DFT results

As2Se3 (arsenic selenide) [P-3m1] was studied in r²SCAN+D3(BJ), where its formation energy equals -0.10 eV per atom. In experiments on As2Se3 (phase not stated), the formation enthalpy is -102.6 kJ/mol.
BeZnSi2P4 [I-4] was studied in BLYP, where its formation energy equals -0.39 eV per atom.
AlBiSe2 [C2/c] was studied in MACE-MPA-0 (machine-learned potential), where its formation energy equals -0.59 eV per atom.
Within BEEF-vdW, CuAuZnSnSe4 [I-4] is found to have a formation energy of -0.31 eV per atom.